At the r2SCAN+rVV10 level, a single adatom of W at a step of type A (square microfacet) on Ru(0001) (remark: this method missed its lab check on barriers; the adatom is metastable, as it's lower once it enters or rearranges the surface; the slab's magnetism may be an artefact) shows an excess energy of the exchange-descent transition state over the terrace-diffusion transition state of 0.009 eV.